DFT results

the gas-phase dissociative electron attachment e⁻ + SiMe3(vinyl) → SiMe2(vinyl) + CH3⁻ was studied in B2GP-PLYP-D3(BJ)//ωB97X-D3(BJ) (remark: not checked against measurements), where its thermochemical threshold E$_{th}$(0 K) equals 3.83 eV.
Within HSE06-D3(BJ)//r2SCAN+rVV10, the reaction InCl3* + THF(g) → InCl3(THF)* at a top In atom (originally bonded to 5 O) on bare bixbyite In2O3(111) (1.78 nm² cell) (remark: not checked against measurements; a state may be metastable; the last uptake includes an O atom's return to its site) is found to have a reaction energy of ligand uptake of -0.84 eV.
the tetragonal (P42/nmc) phase of Hf$_{0.5}$Zr$_{0.5}$O$_2$ doped with Pb on 3.12% of cation sites, with 1.56% of the O sites vacant for charge compensation (cell and ions relaxed to zero stress, single Zr$_{16}$Hf$_{15}$PbO$_{63}$ SQS cell) was studied in r2SCAN (remark: the same calculation in r2SCAN+rVV10 missed its lab check; the tetragonal cell is distorted, and is tetragonal only on average; the cell is held, and may deform if free; linear only in small fields; functionals disagree widely), where its direction-averaged clamped-strain static permittivity equals 38.7, its minimum principal value of the static relative permittivity tensor at fixed strain equals 20.9, its intermediate principal low-frequency dielectric constant at constant strain, ionic plus electronic equals 47.1 and its ε$_{max}$^S (static, largest principal value) equals 48.0.
Within ωB97M-V//ωB97X-D3(BJ), the gas-phase reaction TiF$_2$Cl$_2$⁻ → TiFCl$_2$ + F⁻ (remark: not checked against measurements) is found to have a ΔE$_{diss}$(0 K) of 4.66 eV.
Within r2SCAN, a Ga atom (bonded to 4 O; 3.46 Å from the defect) at an O vacancy holding one H (charge +1; as H on metal; the missing O was bonded to 2 In and 1 Zn; nearest metals In at 1.9 Å, In at 2.0 Å, In at 3.2 Å, Zn at 3.4 Å and In at 3.4 Å) in low-density amorphous structure of InGaZnO$_4$ at 5.53 grams per cubic centimetre (remark: not checked against measurements; a learned potential made the glass; includes a lasting rearrangement of the glass; without the cell's charged background, about 0.2 eV higher per unit of positive charge; with the core hole its sign may differ) is found to have a Ga 1s XPS binding energy shift (initial-state approximation) referenced to the mean of all Ga sites in the defect-free film of 0.44 eV and a change in the atom's initial-state Ga 1s binding energy on introducing the defect of -0.07 eV.
The reaction Si2H6 → SiH2(SiH3)* + H* (opening one of the surface's Si-Si bonds) on Si(100) (2×1) reconstructed surface with every dimer atom capped by one H (surface cell area 1.18 nm²) was studied in rev-vdW-DF2//r2SCAN+rVV10 (remark: r2SCAN+rVV10 missed its lab check on barriers), where its activation barrier from the adsorbed state equals 2.16 eV and its apparent barrier (transition state vs. separated reactants) equals 1.80 eV.
TaCl$_5$* + H* → TaCl$_4$* + HCl* on Si-terminated TaSi$_2$(10-12) was studied in rev-vdW-DF2 (remark: this method puts whole depositions too far uphill), where its reaction energy at infinite separation of the adsorbed species equals 1.04 eV.
gaseous Al(SH)3⁻ (doublet, anion of: tris(sulfanyl)aluminium) was studied in ωB97X-D3(BJ), where its ZPE correction equals 0.754 eV, its min. harmonic vib. freq. equals 60 cm^-1 and its highest ν$_{harm}$ equals 2749 cm^-1.